DFT results

DFT-LDA gives rhombohedral MgCdSn₂O₆ (R3) a hole effective mass (harmonic mean over directions) of 2.171 m₀. GGA-PBEsol predicts that orthorhombic ordered Hf₀.₂₅Zr₀.₇₅O₂ (Pmm2) (remark: doubtful) has a hole effective mass (harmonic mean over directions) of 1.721 m₀. optB86b-vdW predicts that SrCaHf2O6 (I-42m) has a hole effective mass (harmonic mean over directions) of 1.029 m₀. PBE+U gives monoclinic TiVO₄ (P2₁/m) (remark: doubtful) a hole effective mass (harmonic mean over directions) of 5.309 m₀.